First-principles data

fluorite-type strontium chloride (Fm-3m), -2.4% strain along [110], no Poisson relaxation by HSE06+D3 -> minimum optical phonon frequency ω_min at the Γ point (imaginary modes negative) 141.7 1/cm
CaNi4O8 (R-3m), (0001) in-plane biaxial strain of +0.5% by mBEEF -> largest single-site spin moment (m_max) 1.634 Bohr magnetons
NbPtCu4 (F-43m), (110) in-plane biaxial strain of +1.6% by LDA (VWN) -> mean density of states in a window of roughly ±0.2 eV centred on EF 0.605 states/eV per atom
zirconium diselenide (R-3m), (0001) in-plane biaxial strain of -0.75% by BEEF-vdW -> E(ε) − E(0) 1.184 meV per atom, average in-plane stress (σxx + σyy)/2 (tensile > 0) -0.867 GPa